Computed values

Within PBEsol, the band of the antisymmetric deformation of CH3 bonded to N (the lower in wavenumber of 2 such; 2 modes per cell) at the reacting site before the step NMe2* → NMe* + CH3* (earlier: NMe2 is adsorbed alone) on bare ruthenium (0001) substrate (cell area 1.0 nm²) (remark: not checked against measurements) is found to have an IR intensity per cell from the dynamic dipole normal to the surface of 0.0 km/mol.
Interstitial O paired with Ti substituting for Rh in cubic rhodium metal (Rh) (space group Fm-3m) (pair at 1.87 Å in a cell of 108 lattice sites, no bridging host atoms, 3 Rh in the first shell of O) was studied in r2SCAN, where its d_min(O-Rh) equals 1.92 angstrom.
a single Mg adatom at a close-packed step of Au(100) was studied in transition-state theory on PBEsol with r²SCAN+rVV10's prefactor (remark: the same calculation in r2SCAN+rVV10 missed its lab check on barriers), where its hopping rate per path along the step edge, at its foot, at 25 °C equals 190000 s⁻¹, its hopping rate per path along the step edge, at its foot, at 100 °C equals 6e+06 s⁻¹, its hopping rate per path along the step edge, at its foot, at 250 °C equals 3.1e+08 s⁻¹ and its hopping rate per path along the step edge, at its foot, at 400 °C equals 2.7e+09 s⁻¹.
Within PBEsol ΔSCF on r²SCAN+rVV10 geometries, an F atom (in F5W; bonded to W, and to Ir of the surface; one of 2 alike) of the adsorbed product of the step WF6 → WF5* + F* on bare Ir(111) slab (at a coverage of 0.98/nm²) (remark: not checked against measurements; the product may have lower forms) is found to have a F 1s BE shift (after adding the work function of the surface without adsorbates, reference: F attached to W in WF6 vapor) of -3.70 eV.